DFT results

In$_4$BiAs$_2$ (P1)
functional: PET-OMat-S (machine-learned potential)
atomic volume: 30 Å3/atom

Ca$_3$Ga$_2$O$_6$ (I4/mmm), -2% axial strain in the [100] direction
functional: DFT (r2SCAN)
photon energy at which the absorption coefficient reaches 10 μm⁻¹: 5.025 eV
reflectance at 589 nm: 10.73 %
index of refraction at 589 nm: 1.974
589 nm extinction coefficient: 0.000
index of refraction at 193 nm: 2.387
193 nm extinction coefficient: 0.512

Ir$_5$Pt$_3$Ni$_2$ (Cm), Cm configuration, 48% heteroatomic pairs
functional: PET-OMat-S (machine-learned potential)
atomic volume: 14 Å3/atom

Ta$_2$CrFeRu$_2$ (C2/m), uniaxial ε_[100] = +4.5%, ε$_⊥$ = 0
functional: DFT-PBEsol
density of states N(E) averaged over approximately E$_F$ ± 0.2 eV: 1.121 states/eV per atom
spin polarization near E$_F$: -13.91 %
maximum local spin moment: 1.610 Bohr magnetons
strain energy: 34.47 meV atom⁻¹
longitudinal stress in uniaxial tension (+) or compression (−): 16.57 GPa